First-principles data

Au2(O2)F6 (P21, monoclinic) was studied in r²SCAN+rVV10, where its D_calc equals 5.96 g/cc, its ΔE vs. competing phases equals 18 meV/atom and its crystal binding energy relative to isolated atoms equals 2.78 eV atom⁻¹.